Calculated properties

With DFT-r2SCAN, we obtain for a neutral Nb vacancy in Be12Nb (space group I4/mmm) (52-atom cell) a near-Fermi-level density of states (DOS, window half-width ≈ 0.4 eV) of 0.177 states/eV per atom.

With r²SCAN+rVV10, we obtain for N substituting for O (next to 1 Cr) in In2CrTeO8 (space group Cmmm) (1 in 16) a total magnetic moment per cell of 3 μB and a maximum local spin moment of 1.822 μB.

Calculations on Hf4Mg4SbAs3 (space group Amm2, no. 38) with DFT-HSE06 yield a calculated band-gap energy of 0.00 eV.

With TM, we obtain for a neutral Sb interstitial in Ga8P2As3Sb3 (space group P3m1) (48-atom cell, from the pure elements) (remark: doubtful: it includes the strain energy of another functional's geometry) a ΔE_f of 2.30 eV.